Calculated properties

According to r²SCAN ΔSCF on HSE06 geometries, a Zr atom (bonded to 6 O at 2.04 to 2.16 Å; 2.4 Å from the defect's centre; 2.8 Å into the amorphous ZrO2 from the interface) at an O vacancy (charge +2; 1.9 Å into the amorphous ZrO2 from the interface) in a stack of ZrO2 on Al2O3 (both amorphous) (remark: atoms' shifts narrowly missed their lab check; one small model of the interface; includes a wider rearrangement of the stack; atoms move off their sites; the defect has rebonded away from its first site) has a core-level shift (CLS) of Zr 3d from its mean binding energy inside the pristine (defect-free) amorphous ZrO2 of 0.56 eV.
At the PBEsol ΔSCF on HSE06 geometries level, a Zr atom (bonded to 6 O at 2.08 to 2.23 Å and 1 Cl at 2.52 Å; bonded to the added Cl; 1.5 Å into the orthorhombic Hf0.5Zr0.5O2 from the interface) at an O vacancy with added Cl (charge -1; 0.1 Å into the amorphous SiO2 from the interface) in a stack of o-Hf0.5Zr0.5O2(100) on a-SiO2 (remark: atoms' shifts narrowly missed their lab check; one small model of the interface; the alloy is an ordered stand-in; includes a wider rearrangement of the stack; atoms move off their sites) shows a ΔEB(Zr 3d) relative to the same atom in the defect-free system of -0.30 eV, an initial-state component of the Zr 3d CLS vs. the same atom in the defect-free cell of -0.23 eV and a contribution of final-state screening to the zirconium 3d XPS shift compared with the same atom without the defect of -0.07 eV.